DFT results

Task: estimate the DFT-r2SCAN result for K2Mg2CuAgSe4 (P-1) (remark: doubtful: the cell and its end members may not have kept one structure).
Answer: enthalpy of mixing ΔH_mix from the P2/c end members KMgCuSe2 and KMgAgSe2 -0.523 meV per atom